DFT results

At the r²SCAN level, Ga₃Ir₃Ni in Cmmm shows a density of states at the Fermi level of 0.46 per eV per atom. According to r2SCAN+rVV10, Br₂Sc₂Se in R3̄m has a density of states at the Fermi level of 0.47 per eV per atom.